| Crystal | Symmetry | Case | Functional | Result |
|---|---|---|---|---|
| SrBi$_{3}$ | - | (111) slab, about 12 Å thick, with P for the outermost Bi | GGA-PBEsol | mean distance to the nearest neighbour 2.908 Å; height between the outermost atoms 8.449 Å; distance from a replaced site to the nearest atom of the rest of the film 3.052 Å |
| BiSb | R3m | (11-20) surface, 6.7 Å film | GGA-PBEsol | mean distance to the nearest neighbour 2.856 Å; distance between the film's outermost nuclei 4.209 Å; shortest distance between two atoms 2.758 Å |
| tetragonal LaBC(100) slab | I4mm, #107 | 6.0 Å film | r²SCAN | mean distance to the nearest neighbour 1.774 Å; distance between the film's outermost nuclei 4.319 Å; shortest distance between two atoms 1.389 Å |
| rhombohedral Al(10-11) slab | R-3m, #166 | 17.5 Å film | r²SCAN | mean distance to the nearest neighbour 2.597 Å; distance between the film's outermost nuclei 16.14 Å; shortest distance between two atoms 2.538 Å |
| rhombohedral ordered Cd$_{0.2}$Zn$_{0.8}$S(11-20) slab | R3m, #160 | 3.8 Å film | GGA-PBEsol | mean distance to the nearest neighbour 2.261 Å; distance between the film's outermost nuclei 2.576 Å; shortest distance between two atoms 2.235 Å |
| C54 TiSi$_{2}$(100) slab | Fddd, #70 | 3.6 Å film | GGA-PBE | mean distance to the nearest neighbour 2.460 Å; distance between the film's outermost nuclei 2.202 Å; shortest distance between two atoms 2.444 Å |
| Ni$_{3}$S$_{2}$ | - | (10-11) slab, about 12 Å thick, with Al for the outermost Ni | GGA-PBE | mean distance to the nearest neighbour 2.238 Å; height between the outermost atoms 11.95 Å; distance from a replaced site to the nearest atom of the rest of the film 2.332 Å |
| tetragonal InBi(100) slab | P4/nmm, #129 | 9.9 Å film | GGA-PBE | mean distance to the nearest neighbour 3.140 Å; distance between the film's outermost nuclei 7.313 Å; shortest distance between two atoms 3.123 Å |
| monoclinic GeP | C2/m, #12 | 2D slab, 3 layers | PBE+D3(BJ) | mean distance to the nearest neighbour 2.363 Å; height between the outermost atoms 16.92 Å; mean spacing of the layers 5.999 Å |
| TaNI | P3m1 | sheet, 1 layer | PBE+D3(BJ) | mean distance to the nearest neighbour 2.362 Å; height between the outermost atoms 8.440 Å; lattice constant a 3.335 Å |
| trigonal In$_{3}$AsSb$_{2}$(11-20) slab | P3m1, #156 | 4.5 Å film | GGA-PBEsol | mean distance to the nearest neighbour 2.693 Å; distance between the film's outermost nuclei 3.076 Å; shortest distance between two atoms 2.595 Å |
| Pt2Mo-type VNi$_{2}$(001) slab | - | 14.8 Å film | DFT-LDA | mean distance to the nearest neighbour 2.447 Å; distance between the film's outermost nuclei 13.49 Å; shortest distance between two atoms 2.439 Å |
| rhombohedral PbCdSSe(11-20) slab | R3m, #160 | 6.2 Å film | GGA-PBE | mean distance to the nearest neighbour 2.634 Å; distance between the film's outermost nuclei 4.941 Å; shortest distance between two atoms 2.519 Å |
| hexagonal InSn(10-10) slab | P6$_{3}$/mmc, #194 | 15.9 Å film | GGA-PBE | mean distance to the nearest neighbour 3.077 Å; distance between the film's outermost nuclei 13.90 Å; shortest distance between two atoms 3.037 Å |
| tetragonal CoNiSi$_{2}$(110) slab | P4/mmm, #123 | 5.9 Å film | GGA-PBEsol | mean distance to the nearest neighbour 2.341 Å; distance between the film's outermost nuclei 4.057 Å; shortest distance between two atoms 2.264 Å |
| orthorhombic PbCaO$_{2}$(100) slab | Pmma, #51 | 9.8 Å film | GGA-PBE | mean distance to the nearest neighbour 2.308 Å; distance between the film's outermost nuclei 7.672 Å; shortest distance between two atoms 2.249 Å |